r²SCAN gives ordered Mg$_{0.5}$Zn$_{0.5}$O (P4/mmm, No. 123) (remark: no self-trapped carrier was found) a hole self-trapping energy of 0.00 eV.